{"compound": "monoclinic HfO2", "system": "Tc on Hf's site, charge 0, spin 3/2, about C1 symmetry, nucleus: Tc with 6 O at 1.93 to 2.16 Å, part of the defect and with the most spin", "method": "PBEsol on HSE06 geometries", "remark": "transition-metal guests' couplings missed their lab check; the orbital term is left out, and may be large", "isotropic hyperfine coupling constant a_iso of ⁹⁹Tc [MHz]": -227, "⁹⁹Tc dipolar hyperfine constant b (A∥ = a + 2b) [MHz]": 9.13}
{"compound": "rutile GeO2", "system": "Tc_Ge defect, charge -1, spin 1, about D2h symmetry, nucleus: Tc with 6 O at 2.00 to 2.01 Å, part of the defect and with the most spin", "method": "HSE06", "remark": "transition-metal guests' couplings missed their lab check; the orbital term is left out, and may be large", "isotropic hyperfine coupling constant a_iso of ⁹⁹Tc [MHz]": -386, "⁹⁹Tc dipolar hyperfine constant b (A∥ = a + 2b) [MHz]": 71.0}